Computed values

Within HISS, O-vacancy defect near the interface between Al2SiO5 and GaN(0001) (2.4 Å into the amorphous Al2SiO5 from interface 1, the Ga face, (0001), of GaN against Al2SiO5, total charge 0, reaction: Si-Si + H2 → Si-H + H-Si) (remark: one path at one site in one model; the reactants have a lower arrangement; not checked against measurements) is found to have an energy change from the isolated neutral site and gaseous H2 to the initial state of 1.16 eV.